First-principles data

## cubic SiC (3C, F-43m) with 3.7% of the silicon atoms replaced by arsenic (1.8×10²¹ cm⁻³), non-SOC calculation, ordered array of neutral impurities, host at its undoped r2SCAN lattice constants
TASK on r²SCAN geometries results
remark: not checked against measurements
EF − EC (rigid-band approximation, undoped host at the same electron concentration): 0.761 eV
N(EF) of the undoped host with rigid bands filled to the same electron concentration: 4e+21 per eV per cm³

## bare (110) face of molybdenum, reaction Ru(tmm)(CO)3 → C7H5O3Ru* + H* (by C-H scission; Ru(tmm)(CO)3 = tricarbonyl(trimethylenemethane)ruthenium), 1.12 nm² surface unit cell, gas-phase pressure of 10 Pa
transition-state theory on r²SCAN+rVV10 results
remark: this method missed its lab check on sticking probabilities; assumes that the H is carried off; the adsorbed molecule has a nearly broken bond; with estimated vibrations
log10 of the net rate per site in s⁻¹ at 150 °C, ignoring competing reactions: 4.2
log10 of the net rate per site in s⁻¹ at 250 °C, ignoring competing reactions: 4.2
log10 of the net rate per site in s⁻¹ at 350 °C, ignoring competing reactions: 4.1
log10 of the net rate per site in s⁻¹ at 450 °C, ignoring competing reactions: 4.1

## gaseous Ta(SiH3)Cl3, name: trichloro(silyl)tantalum
ωB97M-V//ωB97X-D3(BJ) results
remark: not checked against measurements
AIE: 7.19 eV

## HfO2/nitrided SiO2 on Si(001), mean line of the regular Si atoms inside the Si in a stack
r²SCAN ΔSCF on HSE06 geometries results
remark: one small model of the interface
Si 2p core-level binding energy referenced to the VBM of silicon and calibrated against one experimental peak: 99.26 eV

## H₂O + SiF₂(OH)(SiH₃) → SiF₂(OH)₂ + SiH₄ (in water), 1 mol dm⁻³ in pure water, undissociated forms, no explicit solvent
PBE0-D3(BJ)/SMD//B3LYP-D4 results
remark: checked against only a few measurements
free energy of reaction ΔGr (T = 25 °C): -106.5 kJ mol⁻¹

## monoclinic HfO₂, As interstitial migration, path: the lowest for long-range travel along one line, charge +3
PBEsol results
remark: not checked against measurements
lowest principal component of the activation elastic dipole tensor, transition state minus the orientation average of the ground state (positive if the crystal expands): 1.4 eV
intermediate principal value of the saddle-point elastic dipole tensor relative to the orientation-averaged ground state (positive = expansive): 4.8 eV
largest eigenvalue of ΔPij = Pij(saddle) − ⟨Pij(ground state)⟩ averaged over orientations (positive for lattice expansion): 9.3 eV

## loss of a C atom from CCHCHC* to the Ru(101̄1) surface, leaving CHCHC* + C*
rev-vdW-DF2 results
remark: not checked against measurements
reaction energy for separately adsorbed reactants and products: -0.18 eV

## AlH₃ on the mixed aluminum/nickel-terminated NiAl (110) surface
rev-vdW-DF2 results
vibrational zero-point energy change accompanying adsorption: 0.09 eV
net Bader charge of the adsorbate: -0.01 e
adsorbate-induced work function change, one adsorbate per 0.94 nm²: 0.07 eV
largest harmonic frequency of the adsorbed species: 1885 1/cm

## a-InGaO (In:Ga = 3:1), In atom (bonded to 6 O; 3.83 Å from the defect) at an O vacancy (charge 0; the missing O was bonded to 4 In; nearest metals In at 1.8 Å, In at 2.2 Å, In at 2.3 Å, In at 2.4 Å and Ga at 3.6 Å)
HSE06 on r²SCAN geometries results
remark: such values missed their lab check, which had only other elements; a learned potential made the glass
¹¹⁵In nuclear quadrupole coupling constant (C_Q): -117 MHz

## cerium-doped ZrO₂ in the polar Pca2_1 phase, Ce on 6.25% of cation sites, single-domain (001) epitaxial film at +3% in-plane biaxial strain, single Zr₃₀Ce₂O₆₄ SQS, 1 ∥ long axis, 3 ∥ polarization defined relative to the fluorite phase
LDA results
remark: not checked against measurements
effective d33 of a film clamped by its substrate, along the film normal: -8.64 pm/V

## an adlayer of CHC on Si-terminated CoSi2(111), 1.12 nm² cell
optB88-vdW//rev-vdW-DF2 results
remark: not checked against measurements; the surface itself rearranges; may be far too high, as forms that rebuild the surface were set aside
E_f per adsorbate at 15.2 nm⁻² (average, referenced to CH₄(g) and H₂(g)): 3.97 eV

## single Cu adatom on a single pseudomorphic layer of Nb on W(110)
PBEsol results
remark: the same calculation in r2SCAN+rVV10 missed its lab check on metal adatoms; the added element's arrangement is assumed
adsorption energy relative to the free atom (negative = bound): -3.752 eV

## Ge(110) surface with each topmost Ge atom bonded to one H atom, etch step (*Ge)(*GeH)2GeH + H2O(g) + NH3(g) → (*Ge)(*GeH)2Ge(OH) + H2(g) + NH3(g) (H2O replacing H, with NH3 as the proton's relay), supercell cross-section 1.36 nm²
r²SCAN+rVV10 results
remark: its k-points omit Γ, so the gap may be too wide
E_HOMO (slab, before reaction, vs. vacuum): -4.97 eV
E_LUMO − E_vac of the slab before reaction: -2.84 eV
slab HOMO energy vs. vacuum after reaction, with any gas-phase product removed: -5.13 eV

## ordered Hf₀.₅Zr₀.₅O₂ (space group Pc), Ti interstitial, ordered alloy, lowest-energy configuration along the migration path
HSE06 results
remark: depends on the cell's size; a rival form or path lies close; the supercell may bias an open shell's anisotropy; not checked against measurements
lowest principal value of the defect elastic dipole, q = +2, Fermi energy at the valence-band maximum (expansion positive): 18.8 eV
intermediate principal double-force moment of the defect (elastic dipole, positive = expansive), charge +2, Fermi level at the top of the valence band: 20.0 eV
most positive principal value of the elastic dipole tensor for charge state +2, Fermi level pinned at the VBM (positive for an expansive defect): 32.2 eV

## thermal atomic layer deposition of Ni₂Si on the Ni-terminated (100) surface of δ-Ni₂Si (lattice parameters b < a < c) by sequential exposure to NiCl₂ and SiH₃Cl, doses: 10 Pa for 2 s then 100 Pa for 10 s, with 5 s purges
a mean-field microkinetic model on RPBE//rev-vdW-DF2 (worse than guessing on published processes) results
remark: this model missed its lab check; growth from the precursor alone may be false; some by-products' volatility is assumed; saturation is unsure, as dense layers rebuild the surface; self-limited growth, off the film's composition; the amount may depend on the film's assumed reach
net Ni deposition per ALD cycle at 100 °C: 22 atoms/nm²
net Si deposition per ALD cycle at 100 °C: 44 atoms/nm²
net Ni deposition per ALD cycle at 200 °C: 25 atoms/nm²
net Si deposition per ALD cycle at 200 °C: 50 atoms/nm²
net Ni deposition per ALD cycle at 300 °C: 29 atoms/nm²
net Si deposition per ALD cycle at 300 °C: 59 atoms/nm²

## Mg on In's site with added H near the interface of amorphous Al2O3 on amorphous In3GaZn2O8, 2.4 Å into the amorphous In3GaZn2O8 from interface 1
HISS results
remark: one site in one model; includes a wider rearrangement of the stack; not checked against measurements
ΔE of the passivation reaction with H₂ molecules as reference, EF = midgap of a-In₃GaZn₂O₈ (ΔE < 0 exothermic): -2.14 eV

## SiH₃N(CH₃)₂* → SiH₂N(CH₃)₂* + H* step on the Si-terminated IrSi(011) slab (axes b < a < c)
optB88-vdW//rev-vdW-DF2 results
remark: not checked against measurements; a pose with a barely broken bond is lower
reaction energy for separately adsorbed reactants and products: -1.29 eV

## clean NiSi(010) surface (indexed in Pnma with b as the shortest axis), Zn atom (in CH3Zn; bonded to C, and to 2 Si and 2 Ni of the surface) of reacted ZnMe2 (split into CH3Zn (on Ni and Si) and CH3 (on Si)), adsorbed at an areal density of 0.89/nm²
RPBE ΔSCF on r²SCAN+rVV10 geometries results
remark: not checked against measurements; the thin slab distorts; the surface is metastable, as it has a lower form; other products may be lower
core-level Zn 2p3/2 binding-energy shift (relative to Zn bonded to 2 C in gaseous ZnMe2, after adding the adsorbate-free surface's work function): -2.76 eV

## H-terminated Si₀.₅Ge₀.₅(100)-(2×1) surface with one H per dimer atom, etch step (*Ge)(*GeH)(*Si)SiH + H2O(g) → (*Ge)(*GeH)(*Si)Si(OH) + H2(g) (H2O replacing H), reactant-state bonds at one Si centre: r(Si–H) = 1.49 Å, r(Si–Si) = 2.36 Å, r(Si–Ge) = 2.40/2.45 Å, cell area = 1.22 nm²
transition-state theory on ωB97M-V//r²SCAN+rVV10 results
remark: r2SCAN+rVV10 missed its lab check on barriers; one random arrangement of the alloy
log10 of the pseudo-first-order rate constant in s⁻¹ per free site, from the gas at 1 Torr and 25 °C: -22.0
log10 of the pseudo-first-order rate constant in s⁻¹ per free site, from the gas at 1 Torr and 250 °C: -11.4
log10 of the pseudo-first-order rate constant in s⁻¹ per free site, from the gas at 1 Torr and 600 °C: -5.6
base-10 logarithm of the forward rate constant in s⁻¹ at 25 °C, with the adsorbed state as the initial state: -16.3
base-10 logarithm of the forward rate constant in s⁻¹ at 250 °C, with the adsorbed state as the initial state: -4.3

## cubic SrTiO₃ (space group Pm3̄m), In incorporated on the Ti sublattice, chemical potentials referenced to the elemental phases
HSE06 results
remark: a hybrid suits this metal reservoir poorly; not checked against measurements
E_form (EF at midgap): 6.40 eV
thermodynamically stable charge state at EF = E_VBM + Eg/2: -1 e
defect formation energy of the -1 charge state for EF at the valence band edge: 8.06 eV

## a shorted capacitor of wurtzite GaN (0001) between Ta-ended TaC(111) electrodes, 8 cation planes thick, rock-salt TaC strained to fit the film, single domain
PBEsol on r²SCAN+rVV10 geometries results
remark: not checked against measurements; an interface reacted; a band edge is near the Fermi level in r2SCAN+rVV10, so carriers may spill into the film
out-of-plane internal field E_int in the film (positive if parallel to the polarization): -2.1 MV/cm

## AlAs (space group F4̄3m), Cd_Al at the ISF on the (111) plane, q = -1
r²SCAN results
remark: not checked against measurements
dopant segregation energy at the site closest to the fault plane, taken from the side of the polar fault with the lower dopant energy, negative values meaning segregation is favored: -0.003 eV
dopant segregation energy at the most favorable site near the fault, taken from the side of the polar fault with the lower dopant energy, negative values meaning segregation is favored: -0.016 eV

## 4H-SiC(112̄0) surface with all other sites capped by H, band of the Si-H stretch of SiH bonded to three C (the lower in wavenumber of 2 such; one mode per cell) at the reacting site before the step SiH4(g) → SiH3* + H* (at two bonded surface atoms (bare Si and bare C)), supercell cross-section 1.1 nm²
r²SCAN+rVV10 results
band position (harmonic approximation): 2136 1/cm
0→1 transition wavenumber (Morse oscillator estimate): 2055 1/cm
harmonic wavenumber after deuteration (H → D): 1536 1/cm

## C-type (bixbyite) In₂O₃(111) without adsorbates, Si atom (in C3H9Si; bonded to 3 C, and to O of the surface) of the adsorbed product of the step SiMe3(NMe2) → SiMe3* + NMe2*, adsorbed at an areal density of 0.56/nm²
HSE06 ΔSCF on r²SCAN+rVV10 geometries results
remark: its lab check passed, but had no case like this; the product may have lower forms
Si 2p3/2 BE (vs. E_vac of the adsorbate-free surface, one-point calibration to experiment): 105.91 eV